DFT results

With scalar-relativistic CCSD(T), we obtain for the As–I pair (neutral atoms, isolated) (most stable electronic state found, E = 0 for the dissociated atoms) (remark: not checked against measurements) an interaction energy (0.8 Å apart) of 523.3 eV, an interaction energy (0.9 Å apart) of 321.9 eV, an interaction energy (1 Å apart) of 204.2 eV, an interaction energy (1.1 Å apart) of 133.8 eV, an interaction energy (1.2 Å apart) of 89.57 eV and an interaction energy (1.3 Å apart) of 60.41 eV. With r²SCAN+rVV10, we obtain for the etch step *MoO2F + *F → MoO2F2(g) (the Mo is an adatom, and takes F from the terrace) on Mo(110) with 0.9 F per nm² on its terrace (1.12 nm² cell) a Mo-F distance at the transition state (a bond that the reaction forms) of 2.49 Å, a Mo-F distance at the transition state (a bond that the reaction breaks, shortest of 3) of 2.08 Å, a Mo-F distance at the transition state (a bond that the reaction breaks, longest of 3) of 3.46 Å and a lower bound on the transition state's imaginary frequency of 195 cm-1. With DD-PBE0 + transition-state theory with r²SCAN prefactors, we obtain for interstitial hydrogen in amorphous InGaZnO4 quenched at 270 K/ps (remark: a learned potential made the glass; the activation energy is too high, to judge by measurements) a standard deviation over samples of the activation energy of the defect's diffusivity (charge +1, 100 to 400 °C) of 0.20 eV. With r²SCAN+rVV10, we obtain for a free-standing Hf0.5Zr0.5O2 slab (parent phase: polar orthorhombic Pca21, orientation: (010), cation layers: 2) (polar axis c, Hf and Zr in alternate planes, in-plane lattice relaxed, with areas as cut, bare) (remark: not checked against measurements; the film left that phase as it relaxed, and what it became depends on the search; the k-mesh can miss a band edge) an ionisation energy (mean of both faces) of 7.67 eV, an electron affinity (mean of both faces) of 3.75 eV and a theoretical band gap (counting any surface states) of 3.92 eV. With ωB97M-V//ωB97X-D3(BJ), we obtain for the reaction MnO(OH)2(g) + e⁻ → Mn(OH)2(g) + O⁻(g) (remark: not checked against measurements; the double hybrid and the other functionals disagree) a thermochemical threshold energy at 0 K of 1.40 eV. Calculations on a Re_{Si} center in α-quartz silicon(IV) oxide (lowest-energy configuration for each charge state) with DD-r²SCAN (remark: not checked against measurements) yield a relaxation volume (charge 0) of 13.0 Å³. With rev-vdW-DF2, we obtain for surface decomposition of SiHCl* to SiCl* + H* on the Si termination of TiSi2(111) in the C54 phase (remark: this method missed its lab check) an activation barrier from the adsorbed reactant of 0.51 eV. Calculations on the H_{i}-B_{Si} associate in 4H-carborundum (lowest-energy configuration for each charge state) with DD-r²SCAN (remark: not checked against measurements) yield a relaxation volume (charge 0) of -1.3 Å³, a slope of the formation energy with tensile biaxial strain in the (001) plane (charge 0) of 182 meV/% and a slope of the formation energy with tensile strain under uniaxial stress along [100] (charge 0) of 73 meV/%.